Computed values

antimony sulfochloride (P2_1/m, No. 11) was studied in r²SCAN+D4 with independent particles and HSE06's gap, where its spread of the onset of absorption between polarisations equals 0.44 eV.